Simulation summary

compound & symmetry & functional & remark & energy of formation [eV/atom] \\
\hline
RuTiCN & P3m1 & PBEsol & - & -0.46 \\
GaB2Sb2P & Amm2 & SevenNet-0 (machine-learned potential) & doubtful: it includes the strain energy of another functional's geometry & 0.58 \\